DFT results

Task: estimate the DFT (r2SCAN) result for ZnV4S8 in F-43m.
Answer: calculated smallest direct band-gap energy E_g,dir 0.70 eV

Q: What does hybrid DFT (HSE06) give for Na4ReO5 in P-1?
A: The calculated smallest direct band-gap energy E_g,dir is 1.61 eV.

Q: What does hybrid DFT (HSE06) give for Zn2AuAlTe4 in I-42m?
A: The calculated smallest direct band-gap energy E_g,dir is 1.75 eV.

Task: estimate the hybrid DFT (HSE06) result for Sr3(AsO4)2 in R-3m.
Answer: calculated smallest direct band-gap energy E_g,dir 6.21 eV and calculated band gap with SOC 6.14 eV

Task: estimate the hybrid DFT (HSE06) result for Ti3TeO8 in P2/c.
Answer: calculated smallest direct band-gap energy E_g,dir 3.47 eV, calculated band gap with SOC 3.29 eV, mass per unit volume 4.95 g/cm³ and signed distance to the hull of all other phases (positive above) 75 meV/atom

Q: What does r2SCAN+U give for Y3VO6 in R-3?
A: The calculated smallest direct band-gap energy E_g,dir is 1.57 eV and the calculated band gap with SOC is 1.55 eV.

Q: What does hybrid DFT (HSE06) give for MoAsTe2 in P-3m1?
A: The calculated smallest direct band-gap energy E_g,dir is 1.44 eV.

Task: estimate the hybrid DFT (HSE06) result for SnGeSiO6 in P312.
Answer: calculated smallest direct band-gap energy E_g,dir 4.28 eV